Computed values

Mg3ZnS4 [P4/mmm, tetragonal], pressure: 6 GPa
functional: AM05
remark: doubtful: it includes the strain energy of another functional's geometry
enthalpy relative to the R-3m phase: -0.22 meV atom⁻¹